Simulation summary

formula  space group  functional  total mag. moment w/o 4f contribution [μB per formula unit]
Ba2TmCu3O6  P4/mmm  r2SCAN+U  0.00